Q: What does r²SCAN give for platinum dialuminide [Fm-3m, #225] (C1 (fluorite) structure, hydrostatic pressure held at 4 GPa, pulled along [111] with the remaining stresses relaxed to that hydrostatic state, stress and strain zeroed after pressurization)?
A: The stiffness of the softest long-wavelength acoustic mode at a tensile strain of 12.5% is -0.8 GPa.

Q: What does r²SCAN give for tantalum trialuminide [I4/mmm, #139] (D0₂₂ structure, P = 4 GPa held constant, shear system (001)[010], other stresses relaxed, stress and strain taken relative to the state at pressure) (remark: past the first instability in r2SCAN)?
A: The lowest Christoffel eigenvalue ρv² over all propagation directions at 24.5% shear strain is 11.4 GPa.